Simulation summary

LiGa2 (P6_3/mmc, hexagonal), (0001) facet; r²SCAN; work function φ 3.24 eV